1. PbSi7C8 (F-43m): LDA atomic volume 11 Å³ per atom
2. Ti3Sn (Pm-3n): r2SCAN ν (Hill average) 0.364, longitudinal sound speed in the polycrystalline material 5.293 km s⁻¹, shear sound speed (polycrystalline) 2.446 km s⁻¹, θD^el 313.5 K